DFT results

Mo2ZrO8, substitutional niobium impurity at the molybdenum site (Nb_{Mo}) in a sheet, 16.7% Nb doping by DFT (PBE) (remark: doubtful: the cell's symmetry or starting geometry may have kept it from a lower structure) -> E_vac − EF 8.57 eV
TlIn (Imma), (110) surface, 11.3 Å film by PW91 -> E_vac − EF 3.46 eV
Hf2TaNbC4 (C2/m), (010) surface, 6.4 Å film by DFT (PBE) -> E_vac − EF 3.70 eV
InAlSc4N6 (C2/m, No. 12), (010) surface plane, 4.7-Å-thick slab by r2SCAN meta-GGA -> E_vac − EF 3.12 eV
CdLi (Fd-3m, No. 227), (111) surface plane, 11.2-Å-thick slab by BLYP -> E_vac − EF 2.68 eV
NbHf2N3 (Immm, No. 71), (001) surface plane, 14.2-Å-thick slab by DFT (PBEsol) -> E_vac − EF 3.55 eV
NiPdSeTe (P3m1, No. 156), (11-20) surface plane, 7.9-Å-thick slab by DFT (PBE) -> E_vac − EF 4.75 eV
ordered In0.5Ga0.5Bi (P-4m2, No. 115), (001) surface plane, 14.3-Å-thick slab by DFT (PBEsol) -> E_vac − EF 4.36 eV
face-centered cubic Ag, (001) surface plane, 12.4-Å-thick slab by DFT (PBE) -> E_vac − EF 4.24 eV; vs measured: work function 4.64 eV (fcc, single crystal, (001) face)
PtIrGe2 (Pmn21, No. 31), (010) surface plane, 11.0-Å-thick slab by DFT (PBEsol) -> E_vac − EF 4.90 eV
ordered GeSe1.5S0.5, two-dimensional crystal by DFT-LDA (remark: doubtful) -> E_vac − EF 5.99 eV
Sn8AuPd (C222, No. 21), (010) surface plane, 17.3-Å-thick slab by r2SCAN meta-GGA -> E_vac − EF 4.09 eV
NiCoSi2 (P21, No. 4), (100) surface plane, 13.2-Å-thick slab by DFT (PBE) -> E_vac − EF 4.92 eV
ordered Sc0.5In0.5N, (11-20)-oriented film, t_film ≈ 8 Å, surface ∥ parent {110}_cubic, outermost N → P by rev-vdW-DF2 (remark: doubtful: this method may have relaxed the cell to another structure than the given one) -> E_vac − EF 4.75 eV
Mg2AgCuAs2 (P-4m2), (001) surface, 19.9 Å film by DFT (PBE) -> E_vac − EF 3.47 eV
Ce2O2Te (I4/mmm, No. 139), (101) surface plane, 3.9-Å-thick slab by DFT (PBE) -> E_vac − EF 1.84 eV
WC-type NbN, (11-20) surface plane, 4.4-Å-thick slab by DFT (PBEsol) -> E_vac − EF 3.88 eV; vs measured: NbN (phase not stated): work function 3.92 eV
Al4Ba, (100)-oriented film, thickness: approx. 9 Å by revPBE -> E_vac − EF 3.39 eV
hcp Ru, (0001) surface plane, 4.3-Å-thick slab by DFT (PBE) -> E_vac − EF 5.01 eV; vs measured: work function 5.52 eV (single crystal, (0001) face, photoemission)
MoTaZr (Cmmm, No. 65), (010) surface plane, 20.8-Å-thick slab by RPBE -> E_vac − EF 4.08 eV
InTi3, (0001)-oriented film, ≈7 Å thick, In → Sn substitution at the outermost In sites by DFT (PBEsol) -> E_vac − EF 4.30 eV
SnZrS2Se2, substitutional chlorine impurity at the selenium site (Cl_{Se}) in a sheet, 25% Cl doping by DFT (PBEsol) (remark: doubtful: the k-mesh, or the interpolation on it, may be too coarse) -> E_vac − EF 5.45 eV
VTaC2 (P4/mmm, No. 123), (110) surface plane, 10.8-Å-thick slab by PW91 -> E_vac − EF 3.91 eV
ThCr2Si2-type Pd2BaAs2 (I4/mmm, No. 139), (100) surface plane, 8.9-Å-thick slab by vdW-DF-cx -> E_vac − EF 3.78 eV
CuCa2O2Cl2 (I4/mmm, No. 139), (100) surface plane, 3.8-Å-thick slab by r2SCAN meta-GGA -> E_vac − EF 5.28 eV
Ti3O5 (Cmcm, No. 63), (001) surface plane, 14.9-Å-thick slab by DFT (PBEsol) -> E_vac − EF 3.22 eV
ZnCu2 (Cmcm, No. 63), (001) surface plane, 5.5-Å-thick slab by DFT (PBEsol) -> E_vac − EF 4.50 eV
Al2CS (R3m, No. 160), (11-20) surface plane, 5.1-Å-thick slab by DFT (PBEsol) -> E_vac − EF 3.66 eV
NiH (Fm-3m), (001) surface, 5.5 Å film by DFT (PBEsol) -> E_vac − EF 4.94 eV
rock-salt ZrN (Fm-3m, No. 225), (001) surface plane, 20.5-Å-thick slab by DFT (PBEsol) -> E_vac − EF 2.30 eV; vs measured: ZrN (Fm-3m): work function 3.9 eV
fcc Cu, (111) surface plane, 4.1-Å-thick slab by BLYP (remark: doubtful: the k-mesh, or the interpolation on it, may be too coarse) -> E_vac − EF 4.47 eV; vs measured: work function 4.85 eV ((111) face)
WTa (Cmmm), (010) surface, 13.7 Å film by DFT (PBEsol) -> E_vac − EF 4.88 eV